Calculated properties

At the DFT-r2SCAN level, a P substitutional on S (P_S) (next to 1 Ag, 3 Ba and 2 Bi) in Ba2Ag5BiS6 (barium silver bismuth sulfide) [C2/m] (1 in every 18 substituted) shows a substitution energy E_sub of 2.2 eV. At the PET-OMat-S (machine-learned potential) level, a Sn substitutional on Sb (Sn_Sb) in LiCu2SbSe4 [I-42m] (1 in every 4 substituted) shows a substitution energy E_sub of -0.8 eV. At the DFT-r2SCAN level, an Ag substitutional on Au (Ag_Au) in ZrPd9Au2 intermetallic [P4/mmm] (1 in every 4 substituted) shows an a of 3.973 Å, a length of lattice vector c of 11.94 Å, a ⟨dNN⟩ (dopant site, 12-fold coordination) of 2.817 Å and a lattice volume change on a per-atom basis of -0.085 %. According to DFT-r2SCAN, BaV2CoO8 [P-3] has an atomic volume of 15 A^3/atom. At the DFT-r2SCAN level, the (100) surface of CaNi2Ga2 intermetallic [P4/nmm] (8.2 Å thick layer) shows a vacuum work function of 3.9 eV. According to DFT (LDA), Zr3Ti2S10 [C2/m] (remark: doubtful: the gap is so narrow that the bands may be inverted) has a harmonic average of the effective mass of holes over crystal directions of 0.644 m0. According to DFT-r2SCAN, the (001) surface of tetragonal Na3SbS4 (10.8 Å thick layer) has a calculated Eg of 2.6 eV. At the DFT-PBEsol level, the (100) surface of LaAuAgGe2 (lanthanum gold silver germanide) [I-4m2] (8.7 Å thick layer) shows a calculated Eg of 0.0 eV.